First-principles data

Task: estimate the DD-r2SCANH with spin-orbit coupling result for KSrCl3 (R-3).
Answer: bandgap difference (lowest direct − fundamental, DD-r2SCANH) 0.00 eV

Task: estimate the DD-r2SCANH with spin-orbit coupling result for Rb₂CuInCl₆ (Fm-3m).
Answer: bandgap difference (lowest direct − fundamental, DD-r2SCANH) 0.00 eV

Task: estimate the DD-r2SCANH result for MgS2O7 (P-1).
Answer: bandgap difference (lowest direct − fundamental, DD-r2SCANH) 0.00 eV

Q: What does DD-r2SCANH with spin-orbit coupling give for Cu₄TiS₄ (P-43m)?
A: The bandgap difference (lowest direct − fundamental, DD-r2SCANH) is 0.16 eV.

Q: What does DD-r2SCANH with spin-orbit coupling give for zinc aluminum telluride (I-42m)?
A: The bandgap difference (lowest direct − fundamental, DD-r2SCANH) is 0.05 eV.

Q: What does DD-r2SCANH with spin-orbit coupling give for Lu₄Y₂O₉ (C2/m)?
A: The bandgap difference (lowest direct − fundamental, DD-r2SCANH) is 0.18 eV.

Task: estimate the DD-r2SCANH result for NaSiBO₄ (Pca2₁).
Answer: bandgap difference (lowest direct − fundamental, DD-r2SCANH) 0.05 eV

Q: What does DD-r2SCANH with spin-orbit coupling give for Be₂GeSiN₄ (Pm)?
A: The bandgap difference (lowest direct − fundamental, DD-r2SCANH) is 0.00 eV.